Simulation summary

separation of gas-phase Ga(SiH3) into neutral Ga and SiH3 fragments
functional: B2GP-PLYP-D3(BJ)//ωB97X-D3(BJ)
remark: not checked against measurements
energy required to break the bond at T = 0 K: 2.26 eV

gas-phase dissociation InCpMe → InCp + CH3
functional: CCSD(T)//ωB97X-D3(BJ)
remark: not checked against measurements
energy required to break the bond at T = 0 K: 0.15 eV